Ir3MgSi7 (R-3c); r²SCAN; reflectance (450 nm): 43 %; reflectance (550 nm): 42 %; reflectance (633 nm): 42 %; reflectance (650 nm): 42 %
Au3Ni2Zn4 (C2/m); r²SCAN; states at Fermi level with spin-orbit coupling: 0.32 per eV per atom
GeO6S2 (P2_1/c); HSE; computed least direct gap: 5.09 eV; computed band gap with spin-orbit coupling: 5.07 eV
BiBr8NaPb2 (P2/m); r2SCAN+rVV10; formation energy: -1.06 eV/atom
AlCs2H6Na (R-3m); HSE; computed least direct gap: 3.73 eV; computed band gap with spin-orbit coupling: 3.56 eV
AgBa2Ga4Pt3 (P-4m2); r²SCAN; shear modulus: 17.3 GPa; Young's modulus: 48.6 GPa; Poisson ratio: 0.40; density: 9.64 g/cm³; hydrostatic bulk modulus: 84.8 GPa; universal anisotropy index: 2.4
BiCaPd2 (Fm-3m); r²SCAN; colour CIELAB (L*): 81; colour CIELAB (a*): -4; colour CIELAB (b*): 5; colour CIELAB (C*): 7
GeS4Se3Y8 (R-3m); r²SCAN; field gradient Vzz (Ge): -0.19 ×10²¹ V/m²; field gradient's asymmetry (Ge): 0.00; quadrupole coupling size (Ge): 0.924 MHz; highest NQR line (Ge): 0.154 MHz; field gradient Vzz (Se): -2.24 ×10²¹ V/m²; field gradient's asymmetry (Se): 0.67
Al2AuPdSr (P4/nmm); r²SCAN; permittivity at 633 nm (ε1): -8.3; permittivity at 633 nm (ε2): 15
RuSn2Y2 (Ibam); r²SCAN; reflectance (450 nm): 43 %; reflectance (550 nm): 46 %; reflectance (633 nm): 47 %; reflectance (650 nm): 48 %
Au4Pd4Ti (I4/mmm); r²SCAN; mean Bader basin volume (Ti): 9.4 Å³; mean Bader basin volume (Pd): 15.8 Å³; mean Bader basin volume (Au): 17.9 Å³
Gd3AlO (Pm-3m); r²SCAN; reflectance (450 nm): 50 %; reflectance (550 nm): 55 %; reflectance (633 nm): 62 %; reflectance (650 nm): 62 %